* cadmium telluride, interstitial H diffusion, charge state +1: RPA+ on r2SCAN's orbitals (remark: this method missed its lab check) three-dimensional diffusion barrier 0.69 eV
* zinc-blende ZnS, S-vacancy-assisted migration of S-site Se, charge state +2: r2SCAN meta-GGA three-dimensional migration energy 1.83 eV, highest saddle-point energy for solute jumps 1.49 eV
* bixbyite indium oxide, interstitial Cu diffusion, charge state +2, unpaired electrons: 1: RPA+ on HSE06's orbitals (remark: this method missed its lab check) three-dimensional diffusion barrier 0.36 eV
* zinc oxide, O-vacancy-assisted migration of O-site N, charge state +1: RPA+ on HSE06's orbitals (remark: this method missed its lab check) migration energy within the (0 0 1) plane 1.66 eV
* HfO2 (Pca21), In migration by the interstitial mechanism, polar orthorhombic, charge +1: r2SCAN meta-GGA [0 0 1] migration barrier 1.31 eV, upper bound to the energy barrier for 2D migration in the (0 1 0) plane 1.57 eV, upper bound on the 3D migration barrier 2.03 eV
* aluminum nitride, interstitial H diffusion, charge state -1: RPA+ on r2SCAN's orbitals (remark: this method missed its lab check) [0 0 1] migration barrier 1.87 eV
* MgCN2 (R-3m), Mg migration by the vacancy mechanism, charge: 2, path: the easiest: r2SCAN on a learned potential's paths E_mig 1.28 eV
* monoclinic zirconia, interstitial Cl diffusion, charge state +1: r2SCAN meta-GGA (remark: The r2SCAN search in 96 sites also met a path whose top is at only about 1.2 eV) migration barrier within the (1 0 0) plane 1.46 eV, upper bound on the 3D migration barrier 2.57 eV
* ZnTe (F-43m), S migration by the interstitial mechanism, zinc-blende, charge -2: r2SCAN meta-GGA three-dimensional migration energy 1.05 eV
* zinc-blende boron nitride, interstitial vanadium diffusion, charge state +2, unpaired electrons: 3: HSE06 hybrid DFT (remark: If the spin changes on the way, to 1 unpaired electrons, the barrier in r2SCAN could be as low as 1.42 eV; If the spin changes on the way, to 1 unpaired electrons, the barrier in HSE06 could be as low as 1.44 eV; this method missed its lab check) three-dimensional diffusion barrier 2.03 eV
* gold, Au-vacancy-assisted migration of Au-site Ga: r2SCAN meta-GGA three-dimensional migration energy 0.31 eV, diffusion activation energy 0.61 eV, vacancy formation energy E_f 0.46 eV, Eb(sol–vac) (attraction positive) 0.16 eV
* diamond-cubic carbon, C-vacancy-assisted migration of C-site Sb, charge state -1: CCSD(T) embedded in RPA+ (remark: r2SCAN's barrier changed by -0.91 eV from the smaller supercell to the larger, so it may not be converged in the cell's size; r2SCAN's value in the smaller cell, where this and the later corrections are taken, differs from the larger cell's by 0.60 eV; HSE06's own value at that k-point differs by 0.70 eV from that with the cell's usual sampling, so the defect's levels disperse or its state differs; The program warned of gap_may_close; this method missed its lab check) three-dimensional diffusion barrier 10.24 eV
* GaAs, P migration by the interstitial mechanism, zinc-blende, charge +1: RPA+ on r2SCAN's orbitals (remark: r2SCAN's gap at that k-point is only 0.47 eV in one structure, and the RPA is unsure at small gaps) three-dimensional diffusion barrier 0.65 eV
* orthorhombic perovskite strontium hafnate (Pnma), O vacancy migration, ion charge: -2, path: the easiest: HSE06 on a learned potential's paths E_mig 0.65 eV
* β-gallium oxide, interstitial Zr diffusion, charge state +4: HSE06 hybrid DFT (remark: In r2SCAN a form with the displaced host atom further from the guest, or the host further rearranged, lies up to 0.2 eV below the lowest compact form) [0 1 0] migration barrier 1.42 eV
* niobium, interstitial H diffusion: r2SCAN meta-GGA three-dimensional migration energy 0.14 eV
* Ba2SrAl2P4 (C2/m), P migration by the interstitial mechanism, path: the easiest: r2SCAN+rVV10 on a learned potential's paths E_mig 0.55 eV
* bulk 2H-tungsten diselenide, interstitial P diffusion, charge state 0, unpaired electrons: 1: r2SCAN meta-GGA migration barrier within the (0 0 1) plane 2.02 eV, upper bound on the 3D migration barrier 2.70 eV
* zinc selenide, interstitial S diffusion, charge state 0: HSE06 hybrid DFT (remark: this method missed its lab check) three-dimensional diffusion barrier 0.35 eV
* bixbyite yttrium oxide, Y-vacancy-assisted migration of Y-site Si, charge state -2: r2SCAN meta-GGA (remark: this method missed its lab check) three-dimensional diffusion barrier 2.80 eV
* TiO2 (P42/mnm), Sc migration by the vacancy mechanism, rutile, on Ti's site, paired with a vacancy of Ti, charge -5: HSE06 hybrid DFT (remark: The guest and the vacancy have formal charges of one sign, so they may repel, and be kept together only by the definition) three-dimensional migration energy 1.95 eV, highest saddle-point energy for solute jumps 1.95 eV
* hexagonal lanthanum oxide, interstitial Ru diffusion, charge state +2: r2SCAN meta-GGA (remark: If the spin changes on the way, to 2 unpaired electrons, the barrier in r2SCAN could be as low as 2.71 eV; If the spin changes on the way, to 2 unpaired electrons, the barrier in HSE06 could be as low as 2.69 eV) migration barrier within the (0 0 1) plane 3.31 eV, upper bound on the 3D migration barrier 3.86 eV
* α-quartz germanium dioxide, O-vacancy-assisted migration of O-site F, charge state +1: HSE06 hybrid DFT (remark: r2SCAN's value in the smaller cell, where this and the later corrections are taken, differs from the larger cell's by 0.23 eV; this method missed its lab check) three-dimensional diffusion barrier 3.64 eV
* gallium antimonide, interstitial H diffusion, charge state +1: RPA+ on r2SCAN's orbitals three-dimensional diffusion barrier 0.52 eV